rhombohedral lanthanum aluminate, N_O–V_La pair, in its lowest form at each charge by HSE06 (remark: rough, as the host's stress is far from linear; its two charges lie on unlike sites or axes; not checked against measurements) -> pressure coefficient of the energy separation from the VBM up to the (+1/-3) level 0 meV/GPa, shift per unit pressure of the (+1/-3) trap depth measured from the conduction band edge, E_C − E_T -9 meV/GPa